Formula; Symmetry; System; Theory; Remark; Result
surface Al vacancy on Al-terminated ScAl(100) (CsCl structure); -; without reconstruction, thermodynamically most stable termination; GGA-PBEsol; not checked against measurements; effective formation energy at 300 °C relative to the stoichiometric bulk crystal 0.61 eV
amorphous InGaZnO4 with 6.9 OH groups/nm²; -; "F atom (in F5W; bonded to W; accepting an H bond from O; one of 4 alike) of the adsorbed product of the step O-H* + WF6 → O-WF5* + HF, 0.86 nm⁻² coverage"; HSE06 ΔSCF on r2SCAN+rVV10 geometries; "its lab check passed, but had no case like this; one small patch, and a learned potential made the glass; the surface is metastable, as it has a lower form; the product may have lower forms"; F 1s core ionization energy (relative to the vacuum level of the surface with no adsorbate, calibrated using one experimental peak) 690.04 eV
the gas-phase reaction AlH2(OMe) → AlH3 + HCHO; -; -; PBE0-D3(BJ); -; "absolute value of the TS imaginary frequency 357 cm-1; interatomic distance between carbon and hydrogen in the transition state, for the bond that breaks 2.299 Å; interatomic distance between aluminum and oxygen in the transition state, for the bond that breaks 2.018 Å; interatomic distance between aluminum and hydrogen in the transition state, for the bond that forms 1.637 Å"
Ir; Fm-3m, cubic; 60° dislocation with Burgers vector 1/2⟨110⟩, dislocation with b = 1/2⟨110⟩ lying along ⟨110⟩ in the (111) slip plane, periodic dipole model, 24 Å between cores; GGA-PBEsol; "not checked against measurements; includes a splitting whose width the cell sets"; dislocation core energy per unit length (core radius rc = b) 0.313 eV/Å
m-HfO2; -; Co in an interstitial position (Co_i), charge 0, spin 1/2, about C1 symmetry, nucleus: O with 1 Co at 1.98 Å and 4 Hf at 2.17 to 2.32 Å, 1.98 Å from the atom with the most spin; HSE; -; "a_iso(¹⁷O) -13.5 MHz; anisotropic ¹⁷O hyperfine coupling constant b (A∥ = a + 2b) -1.55 MHz; oxygen-17 quadrupole coupling constant (QCC) -2.47 MHz; quadrupolar asymmetry parameter ηQ 0.72; atomic spin population (Voronoi partitioning) -0.014 electrons; local s-channel spin population (PAW-sphere projection) 0.001 electrons"
amorphous Si3N4 network; -; one He atom, energetically preferred site in one glass model, centered 2.7 Å from the nearest atom of the unperturbed network, closest approach He–N at 2.71 Å; r2SCAN on r2SCAN+rVV10 geometries; "not checked against measurements; a learned potential made the glass"; energy of solution from the gas phase (negative if energetically favourable) 0.13 eV
aqueous Si–N hydrolysis of the Si(NH2)2F-NHSiH3 cluster model of SiN_x with water as the attacking species; -; 3 additional explicit water molecules, pure water, associative mechanism; DLPNO-CCSD(T)/CBS//B3LYP-D4 plus ωB97M-V/SMD solvation; "this method missed its lab check; the change with temperature is unreliable; ωB97M-V's Si-N barriers are far below those from measured etch rates"; "lg(k/s⁻¹) per bond from Eyring theory in pure H2O at 80 °C 0.1; lg(k/s⁻¹) per bond from Eyring theory in pure H2O at 160 °C 0.4"
Ca,O-codoped wurtzite Al0.67Sc0.33N with 8.33% of the cation sites occupied by Ca and 8.33% of the anion sites by O; -; zero stress, one Al28Sc16Ca4N44O4 special quasirandom structure (SQS), single-domain; DFT-LDA; not checked against measurements; "elastic constant C11 268 GPa; elastic constant C12 153 GPa; elastic constant C13 136 GPa; elastic constant C33 179 GPa; elastic constant C44 90 GPa"
fluorinated α-Al2O3(0001), θ(F) = 10.2 nm⁻²; -; reaction Al* + CO(g) → Al(CO)* at a top Al atom (originally bonded to 3 F and 3 O), on a reconstructed surface, cell area 1.37 nm²; RPBE//r2SCAN+rVV10; "not checked against measurements; the starting site has a lower form; the surface has many rebuilt forms, and lower ones may exist"; ligand uptake energy (negative = exothermic) -0.40 eV
the gas-phase reaction ZnMe(nBu) → ZnHMe + C4H8; -; C4H8: 1-butene; r2SCAN-D4//PBE0-D3(BJ); not checked against measurements; ΔH‡_298K for a single step 163.4 kJ mol⁻¹
O-site N dopant in amorphous InGaZnO (In/Ga/Zn = 1/2/1); -; at an O site originally bonded to Ga at 1.84 Å, Zn at 1.88 Å, Ga at 1.88 Å; HSE; "a learned potential made the glass; not checked against measurements, and a related check on crystals missed; a single hole may be bound too weakly; one site in one model; may include the glass's own relaxation"; "(+/0) level's depth below the conduction band minimum 0.21 eV; (0/−) level's depth below the conduction band minimum 0.83 eV; (+/0) level relative to the valence band maximum 2.66 eV; (0/−) level relative to the valence band maximum 2.04 eV"
gaseous RuMe4; -; name: tetramethylruthenium; ωB97M-V//ωB97X-D3(BJ); -; cation energy change on optimisation from the neutral molecule's geometry -0.07 eV
CH3OH adsorbed on Al/Co-terminated CoAl(110); -; -; detailed balance with unit sticking on rev-vdW-DF2; this method missed its lab check on binding energies; "lg(k_des/s⁻¹) at T = 200 °C 9.9; lg(k_des/s⁻¹) at T = 300 °C 10.8; lg(k_des/s⁻¹) at T = 400 °C 11.4"
amorphous SiO2 with 4.1 OH/nm²; -; "reaction Mo(CO)6 → Mo(CO)5* + CO at a full inhibitor layer of bis(dimethylamino)dimethylsilane (bound by SiMe2(NMe2)2 + H* → SiC4H12N* + C2H7N; 2.1 per nm²), less one molecule per cell,, 1.45 nm² supercell, gas pressure 10 Pa"; transition-state theory on rev-vdW-DF2//r2SCAN+rVV10; "not checked against measurements; one patch of a glass that a learned potential made; the reference layer relaxed to a lower form; the slab has a lower form; with estimated vibrations"; "log10(r_net / s⁻¹) per site at 150 °C, competing reactions neglected -12.4; log10(r_net / s⁻¹) per site at 250 °C, competing reactions neglected -10.0; log10(r_net / s⁻¹) per site at 350 °C, competing reactions neglected -8.3"
phosphorus at the coincidence-lattice interface of copper (111) with the nitrogen-terminated (111) face of TiN; -; 0.66 nm² of interface per solute atom, surface cell ratio 4:3, relative rotation 30°, residual TiN strain -2.4% / -2.4%; r²SCAN; "not checked against measurements; an idealized interface, with no sites tried inside the TiN"; ΔE_seg for the most stable segregation site, bulk Cu substitutional reference (negative = attractive) -0.22 eV
[Zn(C3H4N2)(OH)(H2O)3]⁺ cation in water; -; "trigonal bipyramidal, singlet, ligand bound by 1 ring N, protonated at ring N; ligand, in any protonation state: pyrazole"; ωB97M-V/SMD//B3LYP-D4 with no outer waters; -; "HOMO energy -9.911 eV; E_LUMO (possibly a diffuse state) 0.481 eV; solvation free energy (continuum model) -330.8 kJ mol⁻¹; dipole moment relative to the centre of mass 9.00 D"
gas-phase dissociative electron attachment e⁻ + Te(SMe)2 → Te(SMe)⁻ + SMe; -; -; ωB97M-V//ωB97X-D3(BJ); not checked against measurements; thermodynamic threshold energy at 0 K 0.17 eV
gaseous NO; -; name: nitric oxide; r2SCAN-D4//ωB97X-D3(BJ); not checked against measurements; "vertical ionization energy 10.02 eV; adiabatic ionization energy 9.59 eV; anion VDE 0.73 eV"
single N atom adsorbed on W(110); -; -; r2SCAN+rVV10; not checked against measurements; E_ads (vs. isolated atom, negative = bound) -6.976 eV
gas-phase reaction Ru(tmm)(CO)3 → Ru(tmm)(CO)2 + CO; -; tmm: trimethylenemethane; a collision-limit estimate on PBE0-D3(BJ) with Lindemann falloff; not checked against measurements; log10 of the upper limit to the rate constant in s⁻¹ at 300 °C in 100 Pa of N2 0.6
F in place of one Zr atom 1.1 Å below the Si-terminated ZrSi2(021) surface; -; axes c < a < b, F relaxes off the site; RPBE on rescaled rev-vdW-DF2 geometries; "the same calculation in rev-vdW-DF2 missed its lab check on pure metals; metastable, as the impurity lies over 1 eV lower away from the site"; "substitution energy ΔE_sub (F source: HF gas minus 0.5 H2, Zr sink: solid Zr) 4.52 eV; energy change on moving the impurity to this site from an equivalent site 4.6 Å below the surface -0.24 eV"
an adatom of Mo on free-standing monolayer h-BN; -; -; HSE; such values missed their lab check; "(+/0) level relative to the valence band maximum 1.49 eV; defect level ε(+1/0) with respect to the vacuum level -5.08 eV"
HCl-modified wurtzite ZnO(10-10) (1.5 molecules/nm² adsorbed on the clean surface); -; cell area 1.34 nm²; r2SCAN+rVV10; from a provisional projection; "initial-state average ICOHP of the back bonds to O left unbroken, for surface Zn that gains 1 added Cl neighbors -2.42 eV; final-state average ICOHP of the unbroken back bonds to O of surface Zn atoms having 1 added Cl neighbours -1.82 eV"
OH_S in free-standing monolayer 1T-PtS2; -; -; HSE; -; "q_max (stable charge states) 1 e; lowest stable charge state -1 e"